Calculated properties

Q: What does DFT-r2SCAN give for PdMnO4 (I4_1md, no. 109)?
A: The net magnetization is 0.00 μB per atom.